HfZr5N6 (P-6m2) | GGA-PBEsol | density of states within about 0.4 eV of the Fermi level 0.263 states/eV per atom
WTaSe4 (P-3m1) | rVV10 | density of states within about 0.4 eV of the Fermi level 0.365 states/eV per atom | shear modulus (Hill average) 27.07 GPa | Young's modulus (Hill average) 68.73 GPa | elastic constant C11 157.4 GPa | elastic constant C12 46.09 GPa | elastic constant C13 11.98 GPa
Nb2MoN3 (P-6m2), -3% [1-100] uniaxial strain | GGA-PBEsol | density of states within about 0.4 eV of the Fermi level 0.353 states/eV per atom | energy relative to the unstrained cell 15.32 meV/atom | uniaxial stress, positive in tension -16.12 GPa
NiO (Cmc2_1) | GGA-PBEsol | density of states within about 0.4 eV of the Fermi level 1.087 states/eV per atom | largest spin moment on one atom 0.760 μB [experiment: NiO (rock salt, Fm-3m): ordered moment 2 μB (for Ni)]
simple cubic Sn | GGA-PBE | density of states within about 0.4 eV of the Fermi level 0.607 states/eV per atom | highest zone-centre vibration of the computed cell 118.3 cm⁻¹
SnSi5C4Ge2 (P3m1), -2.4% [1-100] uniaxial strain | DFT-LDA | density of states within about 0.4 eV of the Fermi level 0.184 states/eV per atom
Co3S4 (Fd-3m), +0.75% [001] uniaxial strain | GGA-PBEsol | density of states within about 0.4 eV of the Fermi level 0.599 states/eV per atom | energy relative to the unstrained cell 0.330 meV/atom | uniaxial stress, positive in tension 1.174 GPa
Pd3Ni5Si8 (Cm), +1.5% uniaxial strain along [001] | DFT-LDA | density of states within about 0.4 eV of the Fermi level 0.285 states/eV per atom | energy relative to the unstrained cell 1.467 meV/atom | uniaxial stress, positive in tension 2.113 GPa